Cl12 Co1 La7 (No. 148)
functional: r2SCAN+rVV10 shifted to the HSE06 gap
calculated absorption threshold measured from the band-gap energy: 0.04 eV
E_onset (direct absorption, α = 10/μm): 0.81 eV
direct optical absorption coefficient α at λ = 589 nm: 17 per μm
photovoltaic efficiency limit of a 0.5 μm film from direct optical transitions: 18.0 %

C1 S2 Ti6 (No. 12)
functional: r2SCAN meta-GGA
modulus of elasticity in shear: 89.2 GPa
Young's modulus E: 226 GPa
ν: 0.26
D_calc: 4.86 g cm⁻³
bulk modulus (K): 158 GPa
universal anisotropy index A^U: 0.71